PBE run on YIr2B [P6222] finished: net magnetic moment μ = 0.00 μB per atom
r²SCAN+U run on Y3ScO6 [R-3] finished: net magnetic moment μ = 0.00 μB per atom
r²SCAN run on CoRu2Ga2Al [P4/mmm] finished: net magnetic moment μ = 0.00 μB per atom
r²SCAN run on TcMnO4 [P2_1/c, #14] finished: net magnetic moment μ = 0.00 μB per atom
r²SCAN+U+rVV10 run on alpha-TeO2 [P41212] finished: net magnetic moment μ = 0.00 μB per atom
r²SCAN+rVV10 run on W2HgSe4 [Pmm2, #25] finished: net magnetic moment μ = 0.00 μB per atom
r²SCAN run on TiMgLi2O4 [I-4m2, #119] finished: net magnetic moment μ = 0.00 μB per atom
r²SCAN run on LuCsO2 [P3_121, #152] finished: net magnetic moment μ = 0.00 μB per atom
r²SCAN+rVV10 run on PtBr2 [R-3m, #166] finished: net magnetic moment μ = 0.00 μB per atom
PBE run on ReScC2 [P6_3/mmc, #194] finished: net magnetic moment μ = 0.00 μB per atom
r²SCAN run on InSb [Pmma, #51] finished: net magnetic moment μ = 0.00 μB per atom
HSEsol run on Tl2Ge2Se5 [C2/c, #15] finished: net magnetic moment μ = 0.00 μB per atom
r²SCAN run on Mn2Se2S [R-3m, #166] finished: net magnetic moment μ = 1.60 μB per atom
r²SCAN run on FeCuYBaO5 [P4mm, #99] finished: net magnetic moment μ = 0.00 μB per atom
r²SCAN run on LiYSiSe4 [P21] finished: net magnetic moment μ = 0.00 μB per atom
r²SCAN run on OsAgO3 [Pnma, #62] finished: net magnetic moment μ = 0.00 μB per atom